Cu16Al16Si4O41 (P1)
functional: r2SCAN+U+rVV10
interlayer sliding barrier: 1.22 meV/Å^2
interlayer sliding barrier (at the harder gap if there are two): 1.22 meV/Å^2

monoclinic LiSc2(SH)S3 (Pm)
functional: r2SCAN meta-GGA
ΔHf: -1.68 eV/atom